DFT results

Within RPBE ΔSCF on r²SCAN+rVV10 geometries, a surface Ti atom (bonded to 5 N, and to O of the adsorbate; 0.2 Å above the adsorbate-free surface's top heavy atom) beside intact adsorbed butanal on bare, unpassivated (100) TiN (coverage = 0.86/nm2) (remark: its lab check passed, but had no case like this) is found to have a Ti 2p3/2 chemical shift referenced to the substrate's own Ti 2p3/2 line of 0.65 eV.
A surface Ti atom (bonded to 5 Si, and to Cl of the adsorbate; 0.1 Å above the adsorbate-free surface's top heavy atom) beside reacted HCl (split into Cl (on Ti) and H (on Si and Ti)) on clean (001)-oriented C54 TiSi₂ surface (coverage = 0.64/nm2) was studied in r²SCAN ΔSCF on r²SCAN+rVV10 geometries (remark: its lab check passed, but had no case like this; the thin slab distorts; the surface is metastable, as it has a lower form; includes a rearrangement of the slab; other products may be lower), where its Ti 2p3/2 chemical shift referenced to the substrate's own Ti 2p3/2 line equals 0.86 eV, its initial-state contribution to the substrate-referenced titanium 2p3/2 binding-energy shift equals 1.23 eV and its final-state (screening) contribution to the Ti 2p3/2 binding energy shift from the substrate line equals -0.37 eV.